YFe6Si6 in P6/mmm | r2SCAN | avg. Bader vol. (Y): 13.1 Å3 | avg. Bader vol. (Fe): 11.3 Å3 | avg. Bader vol. (Si): 14.6 Å3
ordered Mg<sub>0.25</sub>Zn<sub>0.75</sub>Ag in Pmm2, No. 25 | r2SCAN | Im ε<sub>inter</sub> at ħω = 0.5 eV: 60 | Im ε<sub>inter</sub> at ħω = 0.75 eV: 24 | Im ε<sub>inter</sub> at ħω = 1 eV: 16 | Im ε<sub>inter</sub> at ħω = 1.25 eV: 13 | Im ε<sub>inter</sub> at ħω = 1.5 eV: 13 | Im ε<sub>inter</sub> at ħω = 2 eV: 12
Au4Sn3Sb in I4/mmm | r2SCAN | N(E<sub>F</sub>) with SOC: 0.46 per eV per atom
Cs3K3MnCl8 in R-3m | r2SCAN+U+rVV10 shifted to the HSE06 gap | energy at which direct absorption first reaches 1 per micrometre: 5.80 eV | calculated onset energy in excess of the band gap E<sub>g</sub>: 0.95 eV | energy at which direct absorption first reaches 10 per micrometre: 6.79 eV | α<sub>dir</sub>(589 nm): 0.00 per μm | limiting efficiency of a 0.5-micrometre-thick solar cell based on the direct absorption spectrum: 0.0 %
SrPbGa<sub>4</sub>O<sub>8</sub> in Imm2, No. 44 | r2SCAN+SOC | electronic band gap at the r2SCAN+SOC level: 3.53 eV
Sr<sub>8</sub>P<sub>5</sub>Se in I-4, No. 82 | r2SCAN+rVV10 | avg. Bader vol. (Sr): 19.9 Å3 | avg. Bader vol. (P): 39.3 Å3 | avg. Bader vol. (Se): 38.5 Å3
Y<sub>8</sub>Se in P-62m, No. 189 | r2SCAN | E<sub>form</sub>: -0.41 eV per atom
La2As4O9 in P-1 | r2SCAN | nearest-neighbour bond length d(As–O): 1.72 angstrom | nearest-neighbour bond length d(La–O): 2.40 angstrom